DFT results

Q: What does r2SCAN give for CeNiSn (Pnma)?
A: The net moment is 0.00 μB per atom.

Task: estimate the r2SCAN result for KTaSe$_3$ (P2$_1$).
Answer: volume 28.5 Å³ per atom

In experiments on Ca3Ga2P4 (C2/c), the density is 3.174 g/cm³ (monoclinic, single crystal, 200 K, X-ray density).
Q: What does r2SCAN give for Ca$_3$Ga$_2$P$_4$ (C2/c)?
A: The density is 3.18 g/cm³, the energy above competing phases is -3 meV/atom and the cohesive energy is 3.88 eV/atom.

Q: What does PBEsol+DMFT at 600 K, paramagnetic give for MnB2O4 (C2/c) (double counting: following, kelvin: 600)?
A: The gap of the paramagnet by DMFT is 5.9 eV, the paramagnet's largest lasting local moment along one axis by DMFT is 4.9 μB and the largest instantaneous local moment along one axis by DMFT is 4.89 μB.